First-principles data

H interstitial in amorphous InGaZnO<sub>4</sub> (cooling rate 270 K/ps) by DFT (r2SCAN) (remark: a learned potential made the glass; not checked against measurements; the RPA puts such levels lower in energy) => std. dev. among sites of the +1/-1 transition energy level (only hydride sites kept for q = -1) 0.19 eV